Simulation summary

We ran MACE-MPA-0 (machine-learned potential) on tetragonal YSi₂ and found that its formation energy is -0.55 eV atom⁻¹.